DFT-r2SCAN run on cubic MnIrCoAl(1 1 0) slab (F-43m), film 8.3 angstroms in thickness finished: work function φ = 4.85 eV